Computed values

## orthorhombic (Pca2_1) Hf0.5Zr0.5O2(001) ferroelectric capacitor with Ti-terminated TiN(111) electrodes at zero bias, thickness 8 cation planes, ordered alloy, NaCl-type TiN strained to the film, abrupt single-domain model, cubic fluorite as the polarization reference, top interface with 1/2 additional H per outermost cation, polarization down (away from the top)
r2SCAN+rVV10 results
remark: not checked against measurements; the film became distorted at an interface
polarization along the film normal for the mid-film structure at zero electric field, with respect to cubic fluorite: 48.8 μC cm⁻²
mid-film electric displacement: 47.2 μC cm⁻²
out-of-plane strain at the film centre with respect to bulk constrained to the same in-plane lattice: 0.2 %
average out-of-plane polar cation–anion displacement in the bulk: 0.29 Å

## shorted FeCAP made of (111)-oriented Pca21 ZrO2 and Ru(0001) electrodes, 6 cation planes thick, hcp Ru strained to fit the film, abrupt single-domain model, polarization counted from cubic fluorite, with 1/2 N added for each outermost cation at its top interface, polarized away from the top interface
r2SCAN+rVV10 results
remark: not checked against measurements
polarization along the film normal for the mid-film structure at zero electric field, with respect to cubic fluorite: 31.4 μC cm⁻²
mid-film electric displacement: 31.3 μC cm⁻²
out-of-plane strain at the film centre with respect to bulk constrained to the same in-plane lattice: 0.0 %
average out-of-plane polar cation–anion displacement in the bulk: 0.17 Å